Computed values

formula & system & functional & remark & Gibbs free energy of the fourth transition state (Si-N bond cleavage) relative to the separated reactants at 25 °C [kJ mol⁻¹] & product-complex free energy at 25 °C, referenced to the free reactants [kJ mol⁻¹] \\
\hline
aqueous hydrolysis of the silicon–nitrogen bond by H2O in silicon nitride modeled as the Si(NH2)3-NHSiH3 cluster & 3 further explicit waters, in pure water, associative path & DLPNO-CCSD(T)/CBS//B3LYP-D4 plus ωB97M-V/SMD solvation & this method missed its lab check & 29.6 & -36.4 \\